Within r2SCAN, triclinic Ni2AuSe4 in P-1, #2 is found to have an elastic constant C44 of 6.8 GPa, an elastic constant C55 of 13.4 GPa, an elastic constant C66 of 17.1 GPa, an elastic constant C14 of 9.1 GPa, an elastic constant C15 of -2.7 GPa and an elastic constant C16 of 5.0 GPa.
Within r2SCAN, orthorhombic Sc2CoSn6 in Cmmm, #65 is found to have a total DOS at the Fermi energy calculated with SOC of 0.43 per eV per atom.
orthorhombic Ca3InAs2N in Immm, #71 was studied in r2SCAN, where its bulk modulus B0 equals 66 GPa.
Ca2Rh3IrSn4 in P-4m2 was studied in r2SCAN, where its shear modulus equals 25.1 GPa, its modulus of elasticity equals 69.9 GPa, its Poisson's coefficient ν equals 0.39, its density equals 8.23 g/cm^3, its inverse volume compressibility equals 108 GPa and its universal elastic anisotropy index equals 0.39.
Within r2SCAN+rVV10, triclinic C14H12N2O3 in P-1, #2 is found to have a mean atoms-in-molecules (AIM) charge on C of 0.34 e, a mean atoms-in-molecules (AIM) charge on H of 0.12 e, a mean atoms-in-molecules (AIM) charge on O of -1.20 e and a mean atoms-in-molecules (AIM) charge on N of -1.32 e.
Within r2SCAN, Sr2Ag2Sn in P4/mbm is found to have a strontium 4d density of states at the Fermi energy per eV per strontium atom of 0.40, a silver 4d density of states at the Fermi energy per eV per silver atom of 0.026, a tin 5s density of states at the Fermi energy per eV per tin atom of 0.031 and a tin 5p density of states at the Fermi energy per eV per tin atom of 0.62.
Within r2SCAN+rVV10 shifted to the HSE06 gap, tetragonal KPuTe4 in P4/nbm, #125 is found to have a calculated optical absorption onset relative to Eg of 0.07 eV, a direct-transition absorption onset at α = 10 × 10⁴ cm⁻¹ of 1.83 eV, a direct absorption coefficient at 589 nm of 17 per μm and a photovoltaic efficiency limit of a 0.5 μm film from direct optical transitions of 31.1 %.
orthorhombic Co4Ni in Immm, #71 was studied in r2SCAN, where its 3d orbital population per Co atom (occupied states) equals 7.7, its Co 3d-band center vs. EF (occupied states) equals -2.98 eV, its 3d orbital population per Ni atom (occupied states) equals 8.8 and its Ni 3d-band center vs. EF (occupied states) equals -2.45 eV.
Within r2SCAN, orthorhombic Sr2Ir3As4 in Fmmm, #69 is found to have a mean atoms-in-molecules (AIM) charge on Sr of 1.46 e, a mean atoms-in-molecules (AIM) charge on Ir of -0.53 e and a mean atoms-in-molecules (AIM) charge on As of -0.33 e.
Within r2SCAN+rVV10, triclinic C17H18N4S in P-1, #2 is found to have a nearest-neighbour H–N distance of 1.02 Å, a nearest-neighbour C–H distance of 1.08 Å, a nearest-neighbour C–N distance of 1.29 Å, a shortest C–C bond length of 1.38 Å and a nearest-neighbour C–S distance of 1.68 Å.
Within r2SCAN, tetragonal Ti2ZnGa in P4/mmm, #123 is found to have a volume per atom of 15.5 Å³/atom.
Within r2SCAN+rVV10, monoclinic selenium oxydifluoride in P21, #4 is found to have a conduction-band effective mass of 3.70 mₑ.
orthorhombic YCuS2 in P212121, #19 was studied in r2SCAN, where its B/G equals 2.19, its P-wave velocity VP equals 5.33 km s⁻¹, its shear-wave speed cs equals 2.84 km s⁻¹, its mean sound speed equals 3.17 km s⁻¹, its θD equals 348 K and its lower limit of lattice thermal conductivity equals 0.83 W/m-K.
Within r2SCAN+U, monoclinic MnWMoO6 in Pc, #7 is found to have an elastic constant C11 of 239 GPa, an elastic constant C12 of 160 GPa, an elastic constant C13 of 138 GPa, an elastic constant C22 of 236 GPa, an elastic constant C23 of 138 GPa and an elastic constant C33 of 336 GPa.
Hf2ZrSnN in Cmcm was studied in r2SCAN, where its nearest-neighbour Hf–N distance equals 2.25 Å, its nearest-neighbour Zr–N distance equals 2.30 Å and its nearest-neighbour Hf–Sn distance equals 2.95 Å.
tetragonal Y2Sc3 in I4/mmm, #139 was studied in r2SCAN, where its 4d orbital population per Y atom (occupied states) equals 2.1, its Y 4d-band center vs. EF (occupied states) equals -0.92 eV, its 3d orbital population per Sc atom (occupied states) equals 1.8 and its Sc 3d-band center vs. EF (occupied states) equals -0.82 eV.